DFT results

Sc₂MgCBi in P4/mmm, #123 / DFT (r2SCAN) / electric field gradient Vzz at Sc: -12.1 ×10²¹ V/m² / asymmetry parameter of the electric field gradient at Sc: 0.17 / magnitude of e²qQ/h at the Sc site: 64.6 MHz / highest zero-field quadrupole resonance frequency of the Sc nuclei: 13.8 MHz / electric field gradient Vzz at Mg: -4.68 ×10²¹ V/m² / asymmetry parameter of the electric field gradient at Mg: 0.00
AgCSO3F3 in R-3 / r2SCAN+rVV10 / electric field gradient Vzz at F: 27.7 ×10²¹ V/m² / asymmetry parameter of the electric field gradient at F: 0.02
Ti₄ZnN₂S in P-6m2, #187 / DFT (r2SCAN) / unscreened Drude plasma energy: 2.84 eV / smallest principal value of unscreened ħω_p: 2.32 eV / first (lowest) plasmon energy: 16.37 eV / localised surface plasmon Q factor (−ε1/ε2) for 633 nm light: 0.01 / solar absorptance of an opaque sample: 42 % / visible light transmittance of a 10 nm film: 24 %
FeNa₅F₈ in Cmmm, #65 / r2SCAN+U shifted to the HSE06 gap / refractive index extrapolated to infinite wavelength: 1.35 / electronic part of the relative permittivity (εel): 1.83 / index of refraction n for 589 nm light: 1.36 / birefringence Δn at long wavelengths: 0.013 / optical birefringence at 589 nm: 0.015 / νd: 61
C15 LaMg2 in Fd-3m / DFT (r2SCAN) / real part of the dielectric function at 633 nm: -14 / dielectric loss factor ε″ at 633 nm wavelength: 18
Y₂CoS₂O₁₄Te₂ in P-1, #2 / r2SCAN+U / E_form: -2.14 eV per atom
AlBaGe in P-6m2, #187 / DFT (r2SCAN) / spectral width of the hyperbolic regime: 0.15 eV / average imaginary part of the interband relative permittivity (800–2500 nm): 7.3
Au₂Ca₂Ge in C2/c, #15 / DFT (r2SCAN) / electric field gradient Vzz at Ca: 1.02 ×10²¹ V/m² / asymmetry parameter of the electric field gradient at Ca: 0.97 / magnitude of e²qQ/h at the Ca site: 1.01 MHz / highest zero-field quadrupole resonance frequency of the Ca nuclei: 0.194 MHz / electric field gradient Vzz at Ge: 4.13 ×10²¹ V/m² / asymmetry parameter of the electric field gradient at Ge: 0.50
Co₃Rb₂S₄ in Ibam, #72 / DFT (r2SCAN) / electron effective mass along [100]: 2.0 m_0 / electron effective mass along [010]: 2.5 m_0 / effective mass of electrons along the crystallographic c axis: 39 m_0
Ni₉CeSi₄ in I4/mcm, #140 / DFT (r2SCAN) / real part of the dielectric function at 633 nm: -3.2 / dielectric loss factor ε″ at 633 nm wavelength: 15
ordered GeTe₀.₂₅Se₀.₇₅ in Pmn2₁, #31 / hybrid DFT (HSE06) / theoretical direct band gap: 0.94 eV / theoretical band gap in the presence of spin-orbit coupling: 0.82 eV / theoretical direct gap Eg,dir with spin-orbit coupling included: 0.88 eV
MgMn3(P2O7)2 in P21/c / r2SCAN+U / electron density-of-states effective mass: 0.34 m_0 / effective DOS Nc (T = 300 K): 5e+18 cm⁻³ / splitting between the lowest CB and the next like-spin CB: 0.62 eV / opposite-spin CB edge relative to the overall CB minimum: 0.18 eV / effective mass of holes: 36 m_0 / valence-band density-of-states effective mass: 20 m_0
Y3Pt4Ge4 in Immm / DFT (r2SCAN) / C11: 225 GPa / C12: 93.5 GPa / C13: 85.8 GPa / C22: 274 GPa / C23: 85.2 GPa / C33: 256 GPa
NpScAcO₆ in P-31c, #163 / DFT (r2SCAN) / spacing between the uppermost valence band and the next one of like spin: 0.00 eV / energy distance to the opposite-spin VBM: 0.67 eV
ZrSc₂K₂Se₆ in C2/m, #12 / r2SCAN+rVV10 / electron density-of-states effective mass: 2.1 m_0 / effective DOS Nc (T = 300 K): 7.5e+19 cm⁻³ / energy of the next conduction band above the lowest one: 0.23 eV / effective mass of holes: 0.54 m_0 / valence-band density-of-states effective mass: 1.5 m_0 / hole effective density of states (Nv) at 300 K: 4.5e+19 cm⁻³
SnSr₂S₄ in Ama2, #40 / r2SCAN+rVV10 / effective mass of electrons along the crystallographic c axis: 0.45 m_0 / electron effective mass along [100]: 0.63 m_0 / electron effective mass along [010]: 0.67 m_0
RhNiAs in P4/nmm, #129 / DFT (r2SCAN) / electric field gradient Vzz at Ni: 1.29 ×10²¹ V/m² / asymmetry parameter of the electric field gradient at Ni: 0.00 / magnitude of e²qQ/h at the Ni site: 5.07 MHz / highest zero-field quadrupole resonance frequency of the Ni nuclei: 2.54 MHz / electric field gradient Vzz at Rh: -0.62 ×10²¹ V/m² / asymmetry parameter of the electric field gradient at Rh: 0.00
Ni₂Mg₅La in Immm, #71 / DFT (r2SCAN) / wavelength of the dip in reflectivity: 600 nm / reflectance at the local minimum of the reflection spectrum: 62 %
SnGaPd₃ in P2₁/m, #11 / DFT (r2SCAN) / average Pd Bader charge: -0.41 e / average Ga Bader charge: 0.60 e / average Sn Bader charge: 0.61 e
SnAl₂Ag₉ in P4/mmm, #123 / DFT (r2SCAN) / Ag 4d partial density of states at the Fermi level per eV per Ag atom: 0.054 / Al 3p partial density of states at the Fermi level per eV per Al atom: 0.57 / Sn 5s partial density of states at the Fermi level per eV per Sn atom: 0.12 / Sn 5p partial density of states at the Fermi level per eV per Sn atom: 0.59
UAgSe₃ in R-3, #148 / r2SCAN+rVV10 shifted to the HSE06 gap / theoretical blueshift of the absorption onset from the bandgap: 0.19 eV / absorption threshold for vertical transitions at α = 10 μm⁻¹: 1.75 eV / 589 nm absorption coefficient due to k-conserving transitions: 24 per μm / ideal solar conversion efficiency of a 0.5 micron thick PV cell without phonon-assisted absorption: 25.5 %
Au₂AgFrS₂ in C2/m, #12 / hybrid DFT (HSE06) / theoretical direct band gap: 2.51 eV / theoretical band gap in the presence of spin-orbit coupling: 2.23 eV / theoretical direct gap Eg,dir with spin-orbit coupling included: 2.40 eV
Mo₂PbSrO₈ in I-4m2, #119 / DFT (r2SCAN) / electron density-of-states effective mass: 2.0 m_0 / effective DOS Nc (T = 300 K): 7e+19 cm⁻³ / energy of the next conduction band above the lowest one: 0.39 eV / effective mass of holes: 2.1 m_0 / valence-band density-of-states effective mass: 4.5 m_0 / hole effective density of states (Nv) at 300 K: 2.4e+20 cm⁻³
ordered K₁.₅Li₀.₅BeH₄ in P-3m1, #164 / DFT (r2SCAN) / E_form: -0.36 eV per atom